First-principles data

HfO2:Sn (Pca2₁, Sn on 3.12% of cation sites), stress-free, one quasi-random Hf31SnO64 cell, single domain, axis 1 the long one and 3 along the polarization as counted from fluorite by DFT (r2SCAN) (remark: not checked against measurements) => piezoelectric constant d33 -1.9 pm/V, piezoelectric constant d31 -4.7 pm/V, piezoelectric constant d32 -1.6 pm/V, piezoelectric constant d15 -4.0 pm/V, piezoelectric constant d24 6.0 pm/V, piezoelectric constant d33,f of a clamped film (along c) -3.53 pm/V
methylated amorphous SiO2 (a model of SiOCH), with 2.8 Si-CH3 and 1.4 OH per nm², NH3 adsorbed on a full inhibitor layer of (dimethylamino)trimethylsilane (bound by SiMe3(NMe2) + H* → SiC3H9* + C2H7N; 0.7 per nm²), 1.45 nm² cell, gas at 10 Pa by transition-state theory on ωB97M-V//r2SCAN+rVV10 (remark: r2SCAN+rVV10 missed its lab check on layers' densities and losses; one patch of a glass that a learned potential made; the slab may have a lower form) => log10 of the equilibrium fractional coverage by the intact molecule, ignoring reactions (250 °C) -6.9
amorphous Al2O3 with 7.2 OH per nm², reaction O-H* + WF6 → O-WF5* + HF at a full inhibitor layer of bis(dimethylamino)dimethylsilane (bound by SiMe2(NMe2)2 + H* → SiC4H12N* + C2H7N; 1.8 per nm²), less one molecule per cell,, 1.11 nm² cell, gas at 10 Pa by transition-state theory on optB88-vdW//r2SCAN+rVV10 (remark: not checked against measurements; one patch of a glass that a learned potential made; other bonds change too; the slab has a lower form; with estimated vibrations) => log10 of the net rate per site in s⁻¹, ignoring competing reactions (250 °C) 1.5, log10 of the net rate per site in s⁻¹, ignoring competing reactions (400 °C) 1.0, log10 of the net rate per site in s⁻¹, ignoring competing reactions (550 °C) 0.7
gaseous InMe2(CF3), name: dimethyl(trifluoromethyl)indium by binary-encounter-Bethe (BEB) theory on Hartree-Fock orbitals with an ωB97M-V threshold (remark: not checked against measurements) => total electron-impact ionization cross section at 10 eV 0.0231 Å², total electron-impact ionization cross section at 12 eV 0.395 Å², total electron-impact ionization cross section at 15 eV 1.07 Å², total electron-impact ionization cross section at 20 eV 3.39 Å², total electron-impact ionization cross section at 30 eV 7.53 Å², total electron-impact ionization cross section at 50 eV 11.8 Å²
gaseous V(NMe2)2⁻, quintet, anion of: bis(dimethylamido)vanadium by PBE0-D3(BJ)//ωB97X-D3(BJ) (remark: the triplet is spin-contaminated, so the true gap may differ much; a ground state's spin is unsure) => electronic energy of the triplet relative to the quintet 0.21 eV
Si2N2O (Cmc21), N on O's site next to interstitial H, charge +1, spin 1/2, about Cs symmetry, nucleus: Si with 1 O at 1.62 Å and 3 N at 1.71 to 1.74 Å, 3.64 Å from the atom with the most spin, mean of 2 alike by hybrid DFT (HSE06) (remark: the isotropic part lacks core polarization) => principal ²⁹Si hyperfine value (smallest in size) 4.77 MHz, principal ²⁹Si hyperfine value (middle in size) 5.10 MHz, principal ²⁹Si hyperfine value (largest in size) 5.34 MHz
monoclinic diarsenic tritelluride, silicon interstitial (Si_i) by hybrid DFT (HSE06) (remark: a lower state may be missing; the guest may have taken a host atom's site; spin-orbit coupling matters here, and is left out; this method missed its lab check) => transition level above valence band (+2/0) 0.50 eV, transition level below conduction band (+2/0) 0.26 eV
CH2CHCHCH2* + O* → CH2CHCCH2* + OH* step on the (111) surface of Ir by harmonic transition-state theory on rev-vdW-DF2 (remark: this method missed its lab check on barriers; a lower path, on which other bonds change too, may exist) => log10 of the forward rate constant in s⁻¹ (200 °C, per site at unit coverages) -2.3, log10 of the forward rate constant in s⁻¹ (300 °C, per site at unit coverages) 0.4, log10 of the forward rate constant in s⁻¹ (400 °C, per site at unit coverages) 2.3, log10 of the backward rate constant in s⁻¹ (300 °C, per site at unit coverages) -0.7
HfCp(NMe2)3 adsorbed on bare Cu(111), coverage 0.67 per nm², intact by rev-vdW-DF2 => shortest bond from adsorbate N to surface Cu 2.24 Å
a single Pt adatom at a B step (with a triangular microfacet) of Pt(111) by r2SCAN+rVV10 (remark: this method missed its lab check on metal adatoms; the slab's magnetism may be an artefact) => adsorption energy at the step's foot, from the free atom (negative if bound) -5.567 eV
gas-phase reaction ZnCl(OPh) → ZnCl + OPh by a collision-limit estimate on PBE0-D3(BJ) (remark: not checked against measurements) => log10 of an upper bound on the high-pressure rate constant in s⁻¹ (200 °C) -11.5, log10 of an upper bound on the high-pressure rate constant in s⁻¹ (300 °C) -6.3, log10 of an upper bound on the high-pressure rate constant in s⁻¹ (400 °C) -2.6
gaseous Cl2O, name: dichlorine monoxide by ωB97M-V without VV10//ωB97X-D3(BJ) => dipole moment 0.58 D
CH3CH adsorbed on the (111) facet of NiSi2 with Si as the terminating layer by rev-vdW-DF2 => net Bader charge on the adsorbate -0.82 e, work function change on adsorption (one adsorbate per 1.15 nm²) -0.20 eV, highest harmonic wavenumber of the adsorbate 2982 cm-1
rutile TiO2 with 1 Ge for Ti in 8 formula units, (110) film clamped to the lattice of SnO2, space group P1 by DFT (PBEsol) (remark: not checked against measurements; for one orientation of the dopants) => calculated band gap 1.93 eV
NH2(ad) + O(ad) → NH(ad) + OH(ad) on TiSi2(021) (C49 phase, Si termination, a < c < b) by RPBE//rev-vdW-DF2 (remark: not checked against measurements) => reaction energy (each species adsorbed separately) 0.52 eV
freestanding anatase-phase (I41/amd) TiO2 nanosheet with (110) faces and 13 cation layers, bare by r2SCAN+rVV10 (remark: not checked against measurements) => mean bond length in cation layer 1 (counted from the surface, mean of both faces) 1.812 Å, mean bond length in cation layer 2 (counted from the surface, mean of both faces) 1.959 Å, mean bond length in cation layer 3 (counted from the surface, mean of both faces) 1.930 Å, mean bond length in cation layer 4 (counted from the surface, mean of both faces) 1.952 Å, mean bond length in cation layer 5 (counted from the surface, mean of both faces) 1.940 Å, mean bond length in cation layer 6 (counted from the surface, mean of both faces) 1.949 Å